First-principles data

Mg3P2 [P-3m1], (11-20) surface, 6.2 Å film; HSE06@PBE; ionization potential: 5.02 eV
(100) orthorhombic ordered Ni2Ge0.5Si0.5 surface [Pmn2_1, orthorhombic], 3.7 Å thin film; PBEsol; WF: 4.83 eV